When a (10-10) slab of GaY6As2 (around 14 Å in thickness, indices relative to the ordered structure's axes) is calculated with GGA-PBEsol, the work function is 2.96 eV. When a (100) slab of AlZn2Y2 (about 10 Å thick, orientation given in the ordered crystal's axes, with gadolinium in place of the outermost yttrium) is calculated with r²SCAN, the net moment is 1.11 μB per atom. When the neutral vanadium vacancy in VMg3O4 (space group Pm-3m, No. 221) (32-atom supercell) is calculated with HSE06 (remark: doubtful), the calculated widest gap near the Fermi level is 1.546 eV. We ran r²SCAN on neutral antisite silver on the platinum sublattice (next to 5 Ag and 7 Pt) in Ag5Pt7 (space group P2/m, No. 10) (24-site supercell, μ_Pt at the Pt-rich limit) and found that its defect formation energy is -0.18 eV.